{"formula": "orthorhombic Al14BCo16Si", "sg": "Amm2", "xc": "DFT (r2SCAN)", "largest atomic moment [μB]": 0.66, "magnetisation [T]": 0.00, "size of the spin polarisation at Fermi level [%]": 1}